DFT results

We ran PET-OMAD-S (machine-learned potential) on In4Al2P3Sb2As (Cm) and found that its formation enthalpy is -0.21 eV per atom.
When In3Al2GaP3As3 (Cm) is calculated with PBEsol, the formation enthalpy is -0.31 eV per atom.
When Cs2V2O3F2 (C2/m) is calculated with PBE+U, the formation enthalpy is -2.56 eV per atom.
When ZrNbGe2S8 (Immm) is calculated with MACE-MPA-0 (machine-learned potential), the formation enthalpy is -0.57 eV per atom.
We ran r²SCAN on SrCaZr2O6 (Imm2) and found that its formation enthalpy is -3.62 eV per atom.
We ran SevenNet-0 (machine-learned potential) on ScB2N3 (P-6m2) (remark: doubtful: it includes the strain energy of another functional's geometry) and found that its formation enthalpy is -0.31 eV per atom.
We ran SevenNet-0 (machine-learned potential) on ScBN2 (P-62m) (remark: doubtful: it includes the strain energy of another functional's geometry) and found that its formation enthalpy is -0.97 eV per atom.
When Dy3Mn7BC (P63/mmc) is calculated with PBE, the formation enthalpy is -0.09 eV per atom.
When L10 NiFe is calculated with PBEsol, the formation enthalpy is -0.06 eV per atom.
We ran PBE on half-Heusler LiInGe (F-43m) and found that its formation enthalpy is -0.25 eV per atom.
When Nb5O12 (C2) is calculated with MACE-MPA-0 (machine-learned potential) (remark: doubtful: it relaxed to a cell whose proportions differ from the given one's by over 8%), the formation enthalpy is -2.63 eV per atom.
We ran PBE on TiTaNbCo9 (P4mm) and found that its formation enthalpy is -0.22 eV per atom.